Computed values

r²SCAN+rVV10 predicts that C12H24Br8Fe2N24Zn (No. 147) has a formation enthalpy of -0.08 eV atom⁻¹.
r2SCAN predicts that Rb2AuF5 (No. 123) has a formation enthalpy of -2.10 eV atom⁻¹.
r2SCAN gives Ca2In7Sn2 (No. 12) a volume-specific absorption cross-section σ_abs/V of a small sphere in H₂O (400–700 nm) of 10 μm²/μm³ and a volume-specific absorption cross-section σ_abs/V of a small sphere in H₂O (700–1350 nm) of 2.2 μm²/μm³.
r²SCAN+rVV10 gives C6H15NO4 (P-3) an energy above the hull (EAH) of 236 meV per atom, a cohesion energy of 4.11 eV atom⁻¹ and a mass density of 1.47 g/cc.